{"compound": "OH-terminated a-WO3 (4.1 OH/nm²) as a model for tungsten native oxide", "system": "reaction O-H* + Hf(NO3)4 → O-Hf(NO3)3* + HNO3, supercell area 1.46 nm², p_gas = 10 Pa", "method": "transition-state theory on HSE06-D3(BJ)//r2SCAN+rVV10", "remark": "r2SCAN+rVV10 missed its lab check on sticking probabilities; a higher saddle may lie on the way; an upper limit; no saddle was found; one patch of a glass that a learned potential made; the path is probably at a poor site", "lg of the reactive collision probability at the surface at 250 °C": 0.0}
{"compound": "bare Mo(110)", "system": "reaction MoCl5 → MoCl4* + Cl* at a full inhibitor layer of pivalic acid (bound by tBuCOOH → C5H9O* + O* + ½ H2; 2.6 per nm²), less one molecule per cell,, 1.54 nm² cell, gas at 10 Pa", "method": "transition-state theory on optB88-vdW//r2SCAN+rVV10", "remark": "not checked against measurements; an upper limit; with estimated vibrations", "lg of the reactive collision probability at the surface at 400 °C": 0.0}
{"compound": "clean ruthenium (0001) surface", "system": "reaction RuO4 → RuO3* + O* at a full inhibitor layer of C6H6 (bound by C6H6 → C6H6*; 2.5 per nm²), supercell area 1.57 nm², p_gas = 10 Pa", "method": "transition-state theory on r2SCAN+rVV10", "remark": "not checked against measurements; an upper limit; the inhibitors move aside, over an unknown barrier; with estimated vibrations", "lg of the reactive collision probability at the surface at 250 °C": 0.0}
{"compound": "clean tungsten (110) surface", "system": "reaction SiH(NMe2)3 → Si(NMe2)3* + H* (SiH(NMe2)3 = tris(dimethylamino)silane), supercell area 1.13 nm², p_gas = 10 Pa", "method": "transition-state theory on r2SCAN+rVV10", "remark": "this method missed its lab check on sticking probabilities; an upper limit; no saddle was found", "lg of the reactive collision probability at the surface at 250 °C": 0.0}
{"compound": "bare TiN(100)", "system": "reaction MoCl5 → MoCl4* + Cl* at a full inhibitor layer of butylphosphonic acid (bound by BuPO3H2 → PC4H10O3* + ½ H2; 5.6 per nm²), 1.78 nm² cell, gas at 10 Pa", "method": "transition-state theory on r2SCAN+rVV10", "remark": "not checked against measurements; a surface atom is drawn up, over an unknown barrier; from a constrained structure, not a true saddle; with estimated vibrations", "lg of the reactive collision probability at the surface at 400 °C": -38.8}
{"compound": "a-Si2N2O with NH2, OH and NH surface densities of 1.7, 3.4 and 3.4 nm⁻²", "system": "reaction O-H* + BCl3 → O-BCl2* + HCl, supercell area 1.18 nm², p_gas = 10 Pa", "method": "transition-state theory on optB88-vdW//r2SCAN+rVV10", "remark": "r2SCAN+rVV10 missed its lab check on sticking probabilities; a lower path may exist; a proton moves first, over the path's highest saddle; its edge-sharing tetrahedra may be unusually reactive; one patch of a glass that a learned potential made; the slab has a lower form", "lg of the reactive collision probability at the surface at 250 °C": 0.0}
{"compound": "the gas-phase reaction NH3 + cyclo[OSiH2OSiH2] → NH2SiH2OSiH2OH", "system": "second reactant: a molecular model of a siloxane ring of two Si; surface modeled: silica", "method": "transition-state theory with Eckart tunneling on ωB97M-V//ωB97X-D3(BJ)", "remark": "not checked against measurements", "log10(k_∞/k_coll) at 100 °C": -9.7, "log10(k_∞/k_coll) at 200 °C": -8.5, "log10(k_∞/k_coll) at 300 °C": -7.6, "log10(k_∞/k_coll) at 400 °C": -7.0}
{"compound": "clean copper (111) surface", "system": "reaction [C4H9S]* + MoCl5 → Cl* + [C4H9S]MoCl4 at a full inhibitor layer of butanethiol (bound by BuSH → C4H9S* + ½ H2; 6.1 per nm²), supercell area 1.48 nm², p_gas = 10 Pa", "method": "transition-state theory on r2SCAN+rVV10", "remark": "not checked against measurements; a higher saddle may lie on the way; an inhibitor lifts off the surface, over an unknown barrier; from a constrained structure, not a true saddle; includes a rearrangement of the surface; the top may be a constrained point on the way into the layer; with estimated vibrations", "lg of the reactive collision probability at the surface at 400 °C": -12.1}